r²SCAN+rVV10 run on CuNb2Te4 in P3m1 finished: reflection dip wavelength λ_dip = 440 nm, dip reflectance = 37 %
r²SCAN+rVV10 run on orthorhombic Pd₂VTe₆ in Pnnm, no. 58 finished: 4d-projected local density of states at the Fermi level per eV per palladium atom = 0.21, 3d-projected local density of states at the Fermi level per eV per vanadium atom = 0.76, 5s-projected local density of states at the Fermi level per eV per tellurium atom = 0.024, 5p-projected local density of states at the Fermi level per eV per tellurium atom = 0.37
r²SCAN+rVV10 shifted to the HSE06 gap run on triclinic C₁₈H₁₄Br₄N₂O₆ in P-1, no. 2 finished: principal refractive index at 589 nm (axis inclined 50° to c) = 1.63, RI at 589 nm (vibration direction 6° from b) = 2.00, index of refraction at 589 nm along a principal axis tilted 45° from a = 2.08
r2SCAN run on tetragonal Ca₃Rh₂Ag in P4/mmm, no. 123 finished: 3d-projected local density of states at the Fermi level per eV per calcium atom = 0.21, 4d-projected local density of states at the Fermi level per eV per rhodium atom = 0.42, 4d-projected local density of states at the Fermi level per eV per silver atom = 0.023
r2SCAN run on monoclinic NaNpN₂ in C2/m, no. 12 finished: largest sphere-integrated spin magnetisation = 1.69 μB
HSE06 run on monoclinic SrVF₅ in C2/c, no. 15 finished: theoretical band gap = 3.67 eV
r²SCAN+rVV10 run on tetragonal La₂MgCoSb in P4/mmm, no. 123 finished: EFG tensor eigenvalue Vzz for La = 19.4 ×10²¹ V/m², ηQ(La) = 0.76, La NQCC (absolute value) = 96.7 MHz, La NQR frequency ν_NQR (highest line) = 19.5 MHz, EFG tensor eigenvalue Vzz for Mg = -5.09 ×10²¹ V/m², ηQ(Mg) = 0.00
r2SCAN run on tetragonal Ca₂MgNi₃Ge₄ in P-4m2, no. 115 (remark: metallic, and in good metals electrons carry most of the heat) finished: K/G = 2.16, P-wave velocity VP = 5.17 km/s, vt = 2.77 km/s, vm = 3.09 km/s, TD = 356 K, lower limit of lattice thermal conductivity = 0.89 W/(m·K)
r²SCAN+U run on Ca5FeO6 in C2/m finished: average iron spin moment with its induced spin polarisation included = 4 μB
r²SCAN+rVV10 shifted to the HSE06 gap run on HgAu2Te2 in C2/m finished: index of refraction at 589 nm along a principal axis tilted 8° from a = 4.80, refractive index nb at 589 nm = 4.35, refractive index (589 nm, nearly ⊥ ab plane) = 4.37
r²SCAN+rVV10 run on orthorhombic La₆SbS₄ in Cmcm, no. 63 finished: volume = 27.9 A^3/atom
r2SCAN run on Ta2NbAlB8 in P6/mmm (remark: metallic, and in good metals electrons carry most of the heat) finished: K/G = 1.57, P-wave velocity VP = 7.45 km/s, vt = 4.37 km/s, vm = 4.84 km/s, TD = 692 K, lower limit of lattice thermal conductivity = 2.1 W/(m·K)
r2SCAN run on monoclinic Ti₇In₃ in C2/m, no. 12 finished: elastic modulus c46 = -0.8 GPa
r²SCAN+rVV10 shifted to the HSE06 gap run on triclinic C₁₆H₁₄F₂O₃S in P1, no. 1 finished: photon energy at which the direct absorption coefficient reaches 1 μm⁻¹ = 4.25 eV, theoretical E_onset − Eg = 0.28 eV, photon energy at which the direct absorption coefficient reaches 10 μm⁻¹ = 4.74 eV, linear absorption coefficient (direct transitions, 589 nm) = 0.00 per μm, ideal solar conversion efficiency of a 0.5 micron thick PV cell without phonon-assisted absorption = 0.0 %
r2SCAN run on monoclinic Mg₈RhAu₂ in C2/m, no. 12 finished: ρ × λ (worst axis) = 17.6 ×10⁻¹⁶ Ω m²
r²SCAN+U run on tetragonal CuIr₂O₆ in P4₂/mnm, no. 136 finished: formation enthalpy = -0.90 eV per atom